Computed values

Crystal, Symmetry, Case, Method, Distance between Pb and its nearest neighbor As in the -1 charge state [angstrom], "Distance of the Pb atom from the lattice site, charge -1 [angstrom]"
luzonite Ga3AlAs4, P-43m, "Pb on Ga's site, an ordered alloy", r2SCAN meta-GGA, 2.79, 0.46